L12 Pt₃Ag [Pm3̄m]; r²SCAN+SOC (remark: doubtful); average Fermi velocity 3.590 10⁵ m/s